formula & symmetry & theory & remark & result \\
\hline
LaZn$_2$NbN$_4$ & I-42m & r2SCAN & - & net magnetization 0.0 μB/atom \\
Ho3Fe6Cu2Sn4 & P63mc & PBEsol & 4f levels left out & calculated band gap 0.0 eV \\